{"formula": "RuSi", "sg": "Pm-3m", "case": "interstitial Cl, under 1 bar each of HCl and H2, if no compound forms", "xc": "r2SCAN+rVV10 on rescaled r2SCAN geometries", "remark": "not checked against measurements; the small cell strains the interstitial, raising its energy", "log10 of the chlorine solubility (atoms per host atom) at 100 °C": -137.2, "log10 of the chlorine solubility (atoms per host atom) at 400 °C": -78.3, "log10 of the chlorine solubility (atoms per host atom) at 800 °C": -50.9}
{"formula": "IrAl", "sg": "Pm-3m", "case": "Cl interstitial (Cl_i), p(HCl) = p(H2) = 1 bar, assuming no compound formation", "xc": "PBEsol on rescaled r2SCAN geometries", "remark": "not checked against measurements; the real crystal is probably full of vacancies, unlike this ideal one; the small cell strains the interstitial, raising its energy", "log10 of the chlorine solubility (atoms per host atom) at 100 °C": -123.0, "log10 of the chlorine solubility (atoms per host atom) at 400 °C": -70.3, "log10 of the chlorine solubility (atoms per host atom) at 800 °C": -45.8}
{"formula": "ZrN", "sg": "Fm-3m", "case": "Cl interstitial (Cl_i), Cl kicks out one N and occupies its site, Cl2 partial pressure of 1 bar, neglecting compound formation", "xc": "RPBE on rescaled r2SCAN geometries", "remark": "not checked against measurements; the small cell strains the interstitial, raising its energy", "log10 of the chlorine solubility (atoms per host atom) at 100 °C": -94.4, "log10 of the chlorine solubility (atoms per host atom) at 400 °C": -54.3, "log10 of the chlorine solubility (atoms per host atom) at 800 °C": -35.6}
{"formula": "Pd", "sg": "Fm-3m", "case": "Cl at a vacancy trap site, equilibrium vacancies, 1 bar Cl2, compound formation excluded", "xc": "DFT (r2SCAN)", "remark": "not checked against measurements; run without spin, though r2SCAN would give the crystal moments", "log10 of the chlorine solubility (atoms per host atom) at 100 °C": -19.5, "log10 of the chlorine solubility (atoms per host atom) at 400 °C": -12.1, "log10 of the chlorine solubility (atoms per host atom) at 800 °C": -8.5}